Calculated properties

With DFT (r2SCAN), we obtain for Fe₃Co₄Ga (P4/mmm) a bulk modulus of 205 GPa.
With DFT (r2SCAN), we obtain for Ta₂Ni₃Pt₂ (C2/m) (remark: metallic, and in good metals electrons carry most of the heat) a bulk over shear modulus of 2.90, a longitudinal sound speed of 4.83 km/s, a transverse sound speed of 2.35 km/s, a mean sound speed of 2.64 km/s, a Debye temperature of 328 K and a minimum lattice thermal conductivity of 0.92 W/(m K).
With r2SCAN+rVV10, we obtain for Tl2Sc2UTe6 (C2/m) a formation energy of -1.03 eV per atom.
With DFT (r2SCAN), we obtain for La₇Co₂Ag₂ (Cmmm) a calculated band gap of 0.00 eV.
Calculations on Cs₂Au₂ThSe₄ (C2/m) with r2SCAN+rVV10 shifted to the HSE06 gap yield a refractive index at 589 nm (along c) of 2.69, a refractive index at 589 nm (perpendicular to the bc plane) of 3.02 and a refractive index at 589 nm (along b) of 3.11.
With r2SCAN+U, we obtain for Cs2LiCrO4 (Cc) an electron mass (at 2° from a) of 8.2 m_e.
With r2SCAN+rVV10, we obtain for Na3Tb2ScTe6 (C2/m) an electron density of states mass of 1.3 m_e, an effective density of conduction states at 300 K of 3.8e+19 per cm³, a distance to the next conduction band of 0.23 eV, a hole mass of 0.48 m_e, a hole density of states mass of 0.98 m_e and an effective density of valence states at 300 K of 2.4e+19 per cm³.
Calculations on Li₄MnNb₂WO₁₂ (P1) with r2SCAN+U yield a distance to the next valence band of its spin of 0.01 eV.
With r2SCAN+rVV10 shifted to the HSE06 gap, we obtain for Rb₂HfI₄Br₂ (I4/mmm) a refractive index at long wavelengths of 2.01, an electronic permittivity of 4.05, a refractive index at 589 nm of 2.12, a birefringence at long wavelengths of 0.054, a birefringence at 589 nm of 0.078 and a Abbe number of 12.
Calculations on Ge(NH₂)₂F₂ (C2/m) with r2SCAN+rVV10 yield a nearest neighbours (N–H) of 1.02 Å and a nearest neighbours (Ge–F) of 1.84 Å.
With DFT (r2SCAN), we obtain for Zr₂CuAs₄ (P4̄m2) a states at the Fermi level per eV per atom of its element (Zr 4d) of 0.28, a states at the Fermi level per eV per atom of its element (Cu 3d) of 0.062, a states at the Fermi level per eV per atom of its element (As 4s) of 0.023 and a states at the Fermi level per eV per atom of its element (As 4p) of 0.16.
Calculations on SrRhPdGe₂ (I4̄m2) with DFT (r2SCAN) yield a unscreened plasma energy of free electrons of 4.42 eV, a least unscreened plasma energy over polarisations of 4.20 eV, a lowest plasmon of 14.06 eV, a plasmonic quality −ε1/ε2 at 633 nm of 0.26, a sunlight absorbed by an opaque piece of 44 % and a daylight through a 10 nm film of 43 %.
With DFT (r2SCAN), we obtain for Ta6RhIr5 (Immm) an interband ε2 (3 eV) of 26 and an interband ε2 (5 eV) of 14.
With DFT (r2SCAN), we obtain for Sc₃CoSb₂ (Pnma) a states at the Fermi level of 0.45 per eV per atom.
With hybrid DFT (HSE06), we obtain for TlLaCr₂O₈ (P4/nnc) a calculated least direct gap of 3.75 eV, a calculated band gap with spin-orbit coupling of 3.75 eV and a calculated least direct gap with spin-orbit coupling of 3.75 eV.
Calculations on MoCr4Pt (F-43m) with DFT (r2SCAN) yield a plasma frequency of 3.59 eV, a rms Fermi velocity of 2.43 ×10⁵ m/s and a resistivity times mean free path of 10.4 ×10⁻¹⁶ Ω m².
With DFT (r2SCAN), we obtain for BaCu₂GeS₄ (P3₁21) a bulk modulus of 63 GPa.
Calculations on Nb₃PtN (Cmcm) with DFT (r2SCAN) yield a volume of 14.9 Å³ per atom.
With DFT (r2SCAN), we obtain for TiNb3Al2C2 (P3m1) a reflectance (450 nm) of 46 %, a reflectance (550 nm) of 43 %, a reflectance (633 nm) of 46 % and a reflectance (650 nm) of 47 %.
With DFT (r2SCAN), we obtain for Mn3Ni9Ga4 (Pm-3m) a nearest neighbours (Ni–Ni) of 2.44 Å, a nearest neighbours (Ni–Ga) of 2.47 Å and a nearest neighbours (Mn–Ni) of 2.50 Å.
Calculations on RbK₂LuV₂O₈ (P3̄m1) with DFT (r2SCAN) yield a mean Bader charge (Rb) of 0.89 e, a mean Bader charge (K) of 0.86 e, a mean Bader charge (Lu) of 2.25 e, a mean Bader charge (V) of 2.24 e and a mean Bader charge (O) of -1.17 e.
Calculations on Hf2InN (R3m) with DFT (r2SCAN) yield a volume of 16.8 Å³ per atom.
Calculations on C₈H₁₆N₂O₆ (P2₁/c) with r2SCAN+rVV10 yield a field gradient Vzz (N) of -2.85 ×10²¹ V/m², a field gradient's asymmetry (N) of 0.85, a quadrupole coupling size (N) of 1.41 MHz and a highest NQR line (N) of 1.36 MHz.
With DFT (r2SCAN), we obtain for Sc₄Pt₃Ag (R3̄m) an elastic constant (C11) of 194 GPa, an elastic constant (C12) of 106 GPa, an elastic constant (C13) of 101 GPa, an elastic constant (C33) of 198 GPa, an elastic constant (C44) of 26.4 GPa and an elastic constant (C14) of -6.1 GPa.
Calculations on LiAc₂RuO₆ (P2₁/c) with DFT (r2SCAN) yield a mean spins with what they induce (Ru) of 2.92 μB.
Calculations on La₃Si₄ (Immm) with DFT (r2SCAN) yield a mean Bader charge (La) of 1.27 e and a mean Bader charge (Si) of -0.95 e.
Calculations on Zr₃Ir₂PdAl₃ (P6̄2m) with DFT (r2SCAN) yield an electrons per atom (filled shells, Zr 4d) of 3.0, a band centre from the Fermi level (filled shells, Zr 4d) of -2.74 eV, an electrons per atom (filled shells, Ir 5d) of 8.0, a band centre from the Fermi level (filled shells, Ir 5d) of -3.25 eV, an electrons per atom (filled shells, Pd 4d) of 9.3 and a band centre from the Fermi level (filled shells, Pd 4d) of -4.27 eV.
With r2SCAN+rVV10, we obtain for C₁₄H₈Br₂F₂O₂ (P2₁/c) an electrons per atom (filled shells, Br 4p) of 5.0, a band centre from the valence band top (filled shells, Br 4p) of -2.23 eV, an electrons per atom (filled shells, F 2p) of 5.3 and a band centre from the valence band top (filled shells, F 2p) of -6.52 eV.
Calculations on CaCu4S3 (Cmcm) with DFT (r2SCAN) yield a nearest neighbours (Cu–S) of 2.24 Å and a nearest neighbours (Ca–S) of 2.91 Å.
With r2SCAN+rVV10 shifted to the HSE06 gap, we obtain for cesium tetrachlorozincate (Pnma) a refractive index at long wavelengths of 1.66, an electronic permittivity of 2.75, a refractive index at 589 nm of 1.68, a birefringence at long wavelengths of 0.013, a birefringence at 589 nm of 0.013 and a Abbe number of 48. Experiment gives Cs2ZnCl4 (Pnma) a refractive index of 1.59 (at 589 nm, middle principal value).
With r2SCAN+rVV10, we obtain for C₉H₁₀N₄O₄ (P1̄) an electrons per atom (filled shells, N 2p) of 2.6 and a band centre from the valence band top (filled shells, N 2p) of -6.25 eV.
Calculations on silver thiophosphate (P4̄3n) with DFT (r2SCAN) yield a distance to the next valence band of 0.00 eV.